The reaction Ge-Ge + H2 → Ge-H + H-Ge of one molecule with one Ge-Ge bond in GeSe with an amorphous structure (at one 2.5 Å bond picked for a low product, with the attacked Ge bonded to 3 Se and 1 Ge, and the leaving Ge to 4 Ge at angles of 82°, 107° and 112° to the bond, at the transition state) was studied in r²SCAN+rVV10 (remark: a learned potential made the glass), where its Bader charge of the attacked Ge equals 1.02 e, its Bader charge of the leaving Ge equals 0.02 e, its Bader charge of the molecule's attacking H equals -0.08 e and its Bader charge of the transferred H equals 0.02 e.